Formula & Symmetry & Case & Method & Remark & Result \\
\hline
amorphous In-Ga-Zn oxide (In:Ga:Zn = 2:2:1) & - & In atom (bonded to 5 O; to 6 O without the defect; 3.17 Å from the defect) at interstitial H (charge -1; as a hydroxyl; nearest metals Ga at 2.6 Å, In at 2.6 Å, Ga at 2.6 Å, In at 2.7 Å and Ga at 3.1 Å) & HSE06 on r²SCAN geometries & such values missed their lab check, which had only other elements; a learned potential made the glass; it may ionize in a larger cell; metals trap two of the electrons, and in HSE06 such forms are almost never as stable as charge +1; the sign means little, as η is near 1 & indium-115 quadrupolar coupling C_Q -118 MHz \\
H$_{2}$ on the (321) surface of molybdenum precovered with 13.5 hydrogen atoms per nm² & - & 1.11 nm² surface supercell & optB88-vdW//rev-vdW-DF2 & the same calculation in rev-vdW-DF2 missed its lab check on clean surfaces; it may split as it lands & change in E$_{ads}$ with respect to the pristine surface (positive = less strongly bound) 0.28 eV \\
stack of MoS2, WS2 and WS2 (bottom to top) in AbA BcB CaC stacking & - & site order bottom to top, uppercase = anion, coherently strained layers & rev-vdW-DF2 with spin-orbit coupling & not checked against measurements & layer 2 character of the conduction-band minimum (bottom layer = 1) 0.00 %; layer 3 character of the conduction-band minimum (bottom layer = 1) 0.00 % \\
wet-etch step in which aqueous HF$_{2}$⁻ breaks the Y-O bond of the Y$_{2}$O$_{3}$ cluster model YF$_{2}$(H$_{2}$O)-OY(OH)$_{2}$(H$_{2}$O) & - & pathway other than the lowest located, new ligand first coordinates at the metal center, 3 additional waters treated explicitly, 1 molar etchant & PBE0-D3(BJ)/SMD//B3LYP-D4 & this method missed its lab check; the metal has fewer neighbors than in many solids, so may react far more easily than its film; the metal may hold too few waters; ωB97M-V's barriers on metals are below measured ones; forms with a further bridge, which can be much lower, were left out & Gibbs free energy of activation ΔG‡ at 25 °C for the greatest climb from the reactants or any previously reached minimum 37.1 kJ mol⁻¹ \\
gas-phase dissociative electron attachment e⁻ + BH(OEt) → BH⁻ + OEt & - & - & B2GP-PLYP-D3(BJ)//ωB97X-D3(BJ) & not checked against measurements; a structure keeps a stray imaginary mode & thermodynamic threshold (T = 0 K) 5.06 eV \\
3C-silicon carbide & F$\bar{4}$3m & vanadium-on-Si substitution, charge +1, defect conc. 1E20 cm-3, w/o free-carrier scattering & PBEsol (partly with r²SCAN force constants) + T-matrix and Boltzmann transport & the same calculation in r2SCAN missed its lab check on dopants that give free carriers; may not be converged in the phonon mesh; from a small supercell, whose images affect the defect strongly & lattice thermal conductivity κ$_{L}$ at room temperature in the mass-only approximation for defect scattering 330 W m⁻¹ K⁻¹ \\
amorphous oxide with a metal composition of In:Ga:Zn = 1:3:2 & - & O atom (neighbours Ga at 1.84 Å (which has 4 O), Ga at 1.93 Å (5 O), Zn at 2.04 Å (5 O)), pristine, quenched model 1, 1 eV broadening, energies calibrated against the measured ZnO peak & LAK with a full core hole on r²SCAN geometries & such values missed their lab check; a learned potential made the glass & E$_{peak}$ (O K-edge XAS, peak 5 of 5) 543.5 eV \\
vacuum-separated ZrO$_{2}$ (011) slab containing 8 cation layers and constructed from the monoclinic structure (space group P21/c) & - & 1 × (2 N replacing 3 O) per surface in a 38 Å² cell & r²SCAN+rVV10 & not checked against measurements; the k-mesh can miss a band edge & electron affinity measured from the bulk E$_{C}$ to the mean of the two surface vacuum levels 1.69 eV \\
hydroxylated monoclinic HfO2(001), with 7.6 bridging OH per nm² & - & reaction O-H* + GaMe3 → O-GaMe2* + CH4 (first ligand exchange), 1.06 nm² surface cell & RPBE//r²SCAN+rVV10 & not checked against measurements & E$_{ads}$ before reaction (negative = bound) 0.25 eV; energy of reaction ΔE$_{r}$ (reactants and products both separated) -0.48 eV; reaction energy ΔE at the best site sampled, with reactants and products at infinite separation -1.18 eV; net energy change for adsorption plus surface reaction, starting from separated reactants and excluding product desorption -0.37 eV; E$_{des}$ of the gas-phase product -0.11 eV \\
non-crystalline InGaZnO$_{4}$ formed by cooling at 270 kelvin per picosecond & - & interstitial H (charge 0; with a neutral H atom or a hole on O) & LAK on r²SCAN geometries & not checked against measurements; a learned potential made the glass; such forms are almost never the stable ones; some sites aren't minima in HSE06; most sites ionize in HSE06 & rms width of the whole ESR spectrum from In, Ga and H hyperfine splittings (mean of 8 sites) 18.9 mT; standard deviation σ of the entire electron paramagnetic resonance spectrum due to indium, gallium and hydrogen hyperfine splittings, smallest of 8 sites 9.7 mT; highest root-mean-square width of the overall ESR hyperfine envelope from In, Ga and H nuclei among 8 sites 28.1 mT; 1σ spread over 8 sites in the rms width of the full EPR spectrum due to In, Ga and H hyperfine splittings 5.9 mT \\
Pd2Ga & Pnma & r2SCAN structure, axes b < a < c & HSE06 + Boltzmann transport with a constant relaxation time & the same calculation in r2SCAN missed its lab check on Hall coefficients for a constant mean free path & initial slope dρ_H/dB of the ordinary Hall resistivity for B ∥ a at 295 K (negative if electron-like) 1.72 ×10⁻¹⁰ m³/C; initial slope dρ_H/dB of the ordinary Hall resistivity for B ∥ b at 295 K (negative if electron-like) 0.415 ×10⁻¹⁰ m³/C; low-field ordinary R$_{H}$ (295 K, H ∥ c) 2.29 ×10⁻¹⁰ m³/C; orientation-averaged normal Hall coefficient at 295 K (low field, negative for n-type conduction) 1.47 ×10⁻¹⁰ m³/C \\
clean α-Al$_{2}$O$_{3}$(0001) & - & Cl atom (in Cl4Mo; bonded to Mo, and to Al of the surface; Cl-Mo 2.63 Å, Cl-surface Al 2.23 Å) of the adsorbed product of the step MoCl5 → MoCl4* + Cl*, at a coverage of 0.73/nm² & PBEsol ΔSCF on r²SCAN+rVV10 geometries & not checked against measurements; the product may have lower forms & Cl 2p3/2 binding energy minus that of Cl bonded to H in gaseous HCl -3.07 eV \\
ordered In$_{0.125}$Al$_{0.875}$N & Cm & Gd-on-In substitution, ordered compound, μ$_{i}$ set to the pure elements & HSE & the guest's 4f shell is frozen; not checked against measurements & defect formation enthalpy with the Fermi energy at midgap -1.57 eV; favored charge state for the Fermi level at the gap center 0.00 e; E$_{f}$(q = +1, E$_{F}$ = E$_{VBM}$) -1.95 eV; E$_{f}$(q = 0, E$_{F}$ = E$_{VBM}$) -1.57 eV \\
an isolated pair of neutral Y and Ta atoms & - & lowest electronic state found, relative to the separate atoms & scalar-relativistic CCSD(T) & not checked against measurements & V(r = 0.4 Å) 6598.1 eV; V(r = 0.45 Å) 4648.0 eV; V(r = 0.5 Å) 3298.4 eV; V(r = 0.6 Å) 1721.1 eV; V(r = 0.7 Å) 974.9 eV; V(r = 0.8 Å) 583.7 eV \\
HCl adsorbed on a β-Si$_{3}$N$_{4}$(10$\bar{1}$0) surface terminated with 4.5 NH$_{2}$ nm⁻² and 4.5 NH nm⁻² & - & coverage 0.76 per nm², reacted: split into Cl (unbound) and H (on N), 1 Cl-H bond opened & rev-vdW-DF2//r²SCAN+rVV10 & not checked against measurements; other products may be lower & reactive adsorption energy from the gas (negative if exothermic) -1.46 eV \\
In-doped wurtzite GaN with In on 33.3% of cation sites & - & 0 GPa, one Ga$_{32}$In$_{16}$N$_{48}$ quasirandom supercell, lowest of the unconstrained ferroelectric switching paths found, 48 formula units & LDA & not checked against measurements & polarisation switching barrier 113.0 meV per formula unit \\
Si(100)-(2×1), with one F on each dimer atom & - & etch step F(g) → F (on its neighbour Si), with the surface's Si-Si parted (the first reaction of F• near the Ge-Si back bond of (*Si)2GeF2; once the site has reacted with 1 F2; Ge in place of the reacting Si atom), 1.18 nm² cell & r²SCAN+rVV10 & - & d(Si–F) of the new bond in the product 1.64 angstrom \\
the reaction CH3CH* → CH3C* + H* on Co/Si-terminated CoSi(100) & - & - & r²SCAN+rVV10//rev-vdW-DF2 & not checked against measurements; the slab's lower magnetic state isn't used & reaction energy with each species adsorbed separately 0.31 eV \\
clean (0001) facet of Ru & - & reaction Ru(C6H6)(chd) → C12H13Ru* + H* (by C-H scission; Ru(C6H6)(chd) = (benzene)(1,3-cyclohexadiene)ruthenium) at a full inhibitor layer of acetic acid (bound by AcOH → C2H3O2* + ½ H2; 7.6 per nm²), 1.57 nm² surface unit cell & optB88-vdW//r²SCAN+rVV10 & not checked against measurements; from a constrained structure, not a true saddle; the inhibitors move aside, over an unknown barrier & transition-state energy referenced to the reactants at infinite separation 6.16 eV; activation barrier from the adsorbed state 6.68 eV; ΔE‡ shift of the TS level by the inhibitor (inhibited − uninhibited, best site on each) 8.61 eV \\
gas-phase reaction Al(CH3CH(CH3)O)(CH3)2 + HOSiH2OSiH2OH → Al(OSiH2OSiH2OH)(CH3)2 + CH3CH(CH3)OH & - & path: proton relay through the neighboring OH; second reactant: a molecular model of a pair of neighbouring silanols; surface modeled: silica & ωB97M-V//ωB97X-D3(BJ) & not checked against measurements; the saddle lies below the separated products; the direct proton transfer may be lower & Δ‡H at 298 K (singlet PES, referenced to separated reactants) -105.3 kJ mol⁻¹ \\
amorphous sp² network of BN & - & one N2 molecule & rev-vdW-DF2 on r²SCAN+rVV10 geometries & not checked against measurements; the glass is a bond-switching model; for the intact gas, which may also react with the glass; may be too low, as a cell with no path isn't counted & median of E$_{TS}$ − E$_{gas}$ for permeation over 3 cells (TS: highest point of the easiest path through the glass, gas: free-gas reference state) 1.65 eV; activation energy for diffusion, from the most stable site to the top of the easiest path through the glass (median of 3 cells) 1.55 eV \\
displacement of 2 H$_{2}$O from aqueous [Al(H$_{2}$O)$_{6}$]³⁺ by one C$_{7}$H$_{4}$O$_{3}$²⁻ ion to form [Al(C$_{7}$H$_{4}$O$_{3}$)(H$_{2}$O)$_{4}$]⁺ & - & ligand, in any protonation state: salicylate & PBE0-D3(BJ)/SMD//B3LYP-D4 with 12 explicit outer waters & the same calculation in ωB97M-V/SMD missed its lab check; the method's mean absolute error on like measurements is 2.2 log units & log10 of the association constant at 25 °C 16.6 \\
wurtzite Al0.83Sc0.17N with Lu on 12.5% of the cation sites & - & stress-free, one quasi-random Al34Sc8Lu6N48 cell & LDA & - & ε$_{11}$^S (static, ⊥ c) 9.54; κ$_{33}$ (static, fixed strain) 12.96 \\
WOI$_{3}$ & Pnnm & - & r²SCAN+rVV10//rev-vdW-DF2 & not checked against measurements; open d shells are described poorly without a U & harmonic enthalpy of formation at 298 K from solid W, O$_{2}$ gas at 1 bar and I2 gas at 1 bar -0.994 eV atom⁻¹ \\